| Crystal | Space group | Case | Theory | Remark | Formation energy [eV] |
|---|---|---|---|---|---|
| CaLu2O4 | No. 227 | neutral point defect V(Lu), 28-atom cell, from the pure elements | PBEsol | - | 12.86 |
| MgHf4In5 | P4/mmm | neutral Hf vacancy (site 2 of 2), 40-atom cell, from the pure elements | r2SCAN | - | 1.05 |
| La6NO5 | No. 12 | neutral point defect V(O) (site 2 of 3), 36-atom cell, from the pure elements | PBEsol | - | 6.68 |
| NbCo4Ni | No. 216 | neutral point defect Nb(Ni), 24-atom cell, from the pure elements | MACE-MPA-0 (machine-learned potential) | - | -0.58 |
| Pb2SnSeTe2 | No. 1 | neutral point defect V(Te) (site 2 of 4), 24-atom cell, from the pure elements | r2SCAN | doubtful: it includes the strain energy of another functional's geometry | 2.01 |
| LuIr3B2 | No. 191 | neutral point defect V(Lu), 36-atom cell, from the pure elements | MS-PBEl | doubtful: it includes the strain energy of another functional's geometry | 4.27 |
| pyrite copper disulfide | - | neutral point defect V(Cu), 24-atom cell, S-rich | r2SCAN | - | 0.49 |
| Fe2Co5Ni | No. 139 | neutral point defect Ni(Co) (next to 8 Co and 4 Fe), 32-atom cell, from the pure elements | PET-OMat-S (machine-learned potential) | - | -0.13 |
| BaMnS2O8 | R-3 | neutral Mn interstitial, 36-atom cell, from the pure elements | r2SCAN | doubtful: two programs disagree under PBEsol | 2.88 |
| SrPd3Au2 | No. 191 | neutral point defect V(Sr), 36-atom cell, from the pure elements | r2SCAN+SOC | doubtful: it includes the strain energy of another functional's geometry | 4.75 |
| BN (boron nitride) | No. 187 | neutral point defect V(B) (site 2 of 2), 48-atom cell, B-rich | rVV10 | - | 9.75 |
| Sr3Zn8Ga3 | No. 12 | neutral point defect V(Ga) (4-fold site), 28-atom cell, from the pure elements | PBEsol | doubtful: a label or description may not fit the structure that was computed | 1.23 |
| La4PoTe3 | No. 221 | neutral point defect V(Po), 32-atom cell, from the pure elements | r2SCAN+SOC | doubtful: it includes the strain energy of another functional's geometry | 3.41 |
| SrCaRu2Ge2 | No. 99 | neutral point defect Ru(i), 24-atom cell, from the pure elements | PBEsol | - | 2.69 |
| WMo3S4Te4 | Pmm2 | neutral Te vacancy (next to 2 Mo and 1 W), 24-atom cell, from the pure elements | r2SCAN | doubtful: it includes the strain energy of another functional's geometry | 2.58 |
| ScHf3Zn8 | No. 156 | neutral point defect V(Zn) (site 2 of 4), 36-atom cell, from the pure elements | SevenNet-l3i5 (machine-learned potential) | - | 1.61 |
| Sc4AsSb3 | No. 65 | neutral point defect H(i), 32-atom cell, from the pure elements | OFR2 | doubtful: it includes the strain energy of another functional's geometry | 0.92 |
| LaN2 | No. 139 | neutral point defect V(N), 24-atom cell, La-rich | MS0 | - | -1.95 |
| LiYB4H16 | No. 111 | neutral point defect F(i), 44-atom cell, from the pure elements | r2SCAN | doubtful: it includes the strain energy of another functional's geometry | -0.63 |
| V2FeGa | No. 40 | neutral point defect Vac(V) (site 2 of 2), 32-atom cell, from the pure elements | MACE-MPA-0 (machine-learned potential) | - | 1.75 |
| SrCo2Zn3 | P6/mmm | neutral Co vacancy, 36-atom cell, from the pure elements | r2SCAN+rVV10 | - | -0.37 |
| La3Y12Sc | No. 123 | neutral point defect V(Y) (site 1 of 5), 32-atom cell, from the pure elements | HSE06 | doubtful: it includes the strain energy of another functional's geometry | 1.62 |
| TaSe4 | C2/c | neutral Ar interstitial, 30-atom cell, Se-rich | HSE06 | doubtful: it includes the strain energy of another functional's geometry | 1.99 |
| ZrTa2NbN4 | P-6m2 | neutral N vacancy (next to 3 Nb and 3 Ta), 32-atom cell, from the pure elements | r2SCAN | - | 3.31 |
| NbWTe4 | P-3m1 | neutral Nb vacancy, 48-atom cell, from the pure elements | MACE-MPA-0 (machine-learned potential) | doubtful: it includes the strain energy of another functional's geometry | 2.76 |
| ScZrCu10 | Pmmm | neutral Cu vacancy (site 4 of 5), 24-atom cell, from the pure elements | r2SCAN | - | 1.25 |
| Sc2AgGa | No. 225 | neutral point defect Sc(Ga), 32-atom cell, from the pure elements | r2SCAN | - | 2.89 |
| LiMnSb | No. 129 | neutral point defect Mn(Sb), 24-atom cell, from the pure elements | HSE06 | doubtful: it includes the strain energy of another functional's geometry | 4.65 |
| Sc2CuGa2 | No. 127 | neutral point defect V(Ga), 30-atom cell, from the pure elements | SOGGA | doubtful: it includes the strain energy of another functional's geometry | 2.23 |
| ZrTiSb2 | No. 4 | neutral point defect V(Zr), 32-atom cell, from the pure elements | PET-OMAD-S (machine-learned potential) | - | 2.43 |
| Zr4InC2S | No. 187 | neutral point defect C(i), 32-atom cell, from the pure elements | LDA | doubtful: it includes the strain energy of another functional's geometry | 2.24 |
| Ni2TeSe3 | - | neutral point defect V(Ni) (next to 4 Se and 2 Te) in a sheet, 36-atom cell, from the pure elements | r2SCAN | - | 1.56 |